Calculated properties

formula & space group & case & theory & remark & result \\
\hline
Al2 Ti1 & Cmmm, no. 65 & Al$_{i}$ defect, axes labelled so that a is shorter than b & r²SCAN & not checked against measurements & migration volume along c 0.2 Å³; Vineyard attempt frequency along c 1.9 THz; magnitude of the imaginary frequency at the saddle point along c 0.7 THz \\
PdAl & P213 & Al on Pd's site paired with one Pd vacancy & r²SCAN & not checked against measurements & activation volume for migration 5.9 Å³; harmonic transition state theory (hTST) attempt frequency 13 THz; modulus of the transition state's imaginary vibrational frequency 2.6 THz \\
Al3 V1 & I4/mmm, no. 139 & substitutional Al on the V sublattice paired with a single V vacancy, Al3Ti-type structure & r²SCAN & not checked against measurements; uses lower magnetic states in which it wasn't relaxed & migration volume along c 9.1 Å³; Vineyard attempt frequency along c 700 THz; magnitude of the imaginary frequency at the saddle point along c 4.2 THz \\
Ni1 Si1 & Pnma, no. 62 & V$_{Si}$ defect & r²SCAN & not checked against measurements & migration volume along c 4.8 Å³; Vineyard attempt frequency along c 8.4 THz; magnitude of the imaginary frequency at the saddle point along c 4.6 THz \\
IrSi & Pnma & Si vacancy & r²SCAN & not checked against measurements; the perfect crystal would probably distort at 0 K; a lower path may exist; the crystal distorts easily, so it may depend on the cell & migration volume along a 3.1 Å³; imaginary mode frequency at the transition state (absolute value), hop along a 2.3 THz \\
Ni3 Si1 & Pm-3m, no. 221 & Ni$_{i}$ defect & r²SCAN & not checked against measurements; uses lower magnetic states in which it wasn't relaxed & activation volume for migration 0.6 Å³; harmonic transition state theory (hTST) attempt frequency 2.0 THz; modulus of the transition state's imaginary vibrational frequency 2.2 THz \\
Al2 Cu1 & I4/mcm, no. 140 & Al_Cu-V_Cu pair & r²SCAN & not checked against measurements & pressure derivative of the migration enthalpy, ∂H$_m$/∂p, for jumps within the basal plane 6.1 Å³; Vineyard attempt frequency in the basal plane 7.8 THz; unstable-mode frequency (magnitude) at the saddle point for a jump in the ab plane 2.1 THz \\
Ru2 Si1 & Pnma, no. 62 & V$_{Ru}$ defect & r²SCAN & not checked against measurements & migration volume along a 3.5 Å³; Vineyard attempt frequency along a 3.2 THz; imaginary mode frequency at the transition state (absolute value), hop along a 3.7 THz \\
AuAl & P21/m & Au on Al's site paired with one Al vacancy, cell with β = 92° & r²SCAN & not checked against measurements; a lower path may exist & migration activation volume across (001) 6.3 Å³; attempt frequency ν* from harmonic transition-state theory (Vineyard), across (001) 6.1 THz; absolute value of the unstable-mode frequency at the transition state across (001) 1.3 THz \\
Al1 Ir1 & Pm-3m, no. 221 & V_IrV_Al & r²SCAN & not checked against measurements; a lower path may exist & activation volume for migration 3.0 Å³; harmonic transition state theory (hTST) attempt frequency 170 THz; modulus of the transition state's imaginary vibrational frequency 3.5 THz \\
Si3 Ti5 & P6$_3$/mcm, no. 193 & Si_Ti-V_Ti pair & r²SCAN & not checked against measurements; a lower path may exist; uses lower magnetic states in which it wasn't relaxed & pressure derivative of the migration enthalpy, ∂H$_m$/∂p, for jumps within the basal plane 10.7 Å³; Vineyard attempt frequency in the basal plane 5.0 THz; unstable-mode frequency (magnitude) at the saddle point for a jump in the ab plane 3.1 THz \\
Al3 Ni5 & Cmmm, no. 65 & V$_{Ni}$ defect, axes labelled so that a is shorter than b & r²SCAN & not checked against measurements & migration volume along c 3.2 Å³; Vineyard attempt frequency along c 9.8 THz; magnitude of the imaginary frequency at the saddle point along c 4.5 THz \\
Al1 Hf1 & Cmcm, no. 63 & Al$_{i}$ defect & r²SCAN & not checked against measurements & migration volume along a -1.7 Å³; Vineyard attempt frequency along a 13 THz; imaginary mode frequency at the transition state (absolute value), hop along a 1.5 THz \\
Al3 Zr1 & I4/mmm, no. 139 & V$_{Zr}$ defect, Strukturbericht D0_23 & r²SCAN & not checked against measurements & pressure derivative of the migration enthalpy, ∂H$_m$/∂p, for jumps within the basal plane 2.6 Å³; Vineyard attempt frequency in the basal plane 330 THz; unstable-mode frequency (magnitude) at the saddle point for a jump in the ab plane 2.8 THz \\
Al1 Zr1 & Cmcm, no. 63 & V$_{Zr}$ defect & r²SCAN & not checked against measurements; its lowest form is Al vacancy plus Al on Zr's site; uses lower magnetic states in which it wasn't relaxed & migration volume along a 8.8 Å³; Vineyard attempt frequency along a 1.1 THz; imaginary mode frequency at the transition state (absolute value), hop along a 2.0 THz \\
Al3 Ta1 & I4/mmm, no. 139 & Ta_Al-V_Al pair, Al3Ti-type structure & r²SCAN & not checked against measurements & migration volume along c 1.6 Å³; Vineyard attempt frequency along c 12 THz; magnitude of the imaginary frequency at the saddle point along c 2.4 THz \\
ZrSi & Cmcm & Si on Zr's site paired with one Zr vacancy & r²SCAN & not checked against measurements; a lower path may exist & saddle-point volume minus initial-state volume for a jump along b 7.5 Å³; Vineyard attempt frequency along b 5.7 THz; magnitude of the imaginary frequency at the saddle point along b 2.0 THz \\
Al1 Rh1 & Pm-3m, no. 221 & V$_{Rh}$ defect & r²SCAN & not checked against measurements & activation volume for migration 6.4 Å³; harmonic transition state theory (hTST) attempt frequency 45 THz; modulus of the transition state's imaginary vibrational frequency 4.0 THz \\
Al3 Lu1 & Pm-3m, no. 221 & Lu$_{i}$ defect & r²SCAN & not checked against measurements; its lowest form is Lu on Al's site plus Al interstitial; a lower path may exist & activation volume for migration 1.1 Å³; harmonic transition state theory (hTST) attempt frequency 5.2 THz; modulus of the transition state's imaginary vibrational frequency 1.2 THz \\
Si1 Zr2 & I4/mcm, no. 140 & Si$_{i}$ defect & r²SCAN & not checked against measurements; a lower path may exist & pressure derivative of the migration enthalpy, ∂H$_m$/∂p, for jumps within the basal plane -1.2 Å³; Vineyard attempt frequency in the basal plane 13 THz; unstable-mode frequency (magnitude) at the saddle point for a jump in the ab plane 2.3 THz \\
Al3 Ru2 & I4/mmm, no. 139 & V$_{Al}$ defect & r²SCAN & not checked against measurements; a lower path may exist; uses lower magnetic states in which it wasn't relaxed & migration volume along c 7.4 Å³; Vineyard attempt frequency along c 2.0 THz; magnitude of the imaginary frequency at the saddle point along c 4.9 THz \\
Al2 La1 & Fd-3m, no. 227 & Al$_{i}$ defect & r²SCAN & not checked against measurements & activation volume for migration 1.2 Å³; harmonic transition state theory (hTST) attempt frequency 1.6 THz; modulus of the transition state's imaginary vibrational frequency 1.9 THz \\
Cu2Al3 & P-3m1 & Al vacancy & r²SCAN & not checked against measurements; its lowest form is Cu vacancy plus Cu on Al's site & migration volume along c 7.5 Å³; Vineyard attempt frequency along c 1.6 THz; magnitude of the imaginary frequency at the saddle point along c 3.2 THz \\
Si1 Ti1 & Pnma, no. 62 & Si$_{i}$ defect & r²SCAN & not checked against measurements & migration volume along a 3.0 Å³; Vineyard attempt frequency along a 4.4 THz; imaginary mode frequency at the transition state (absolute value), hop along a 2.0 THz \\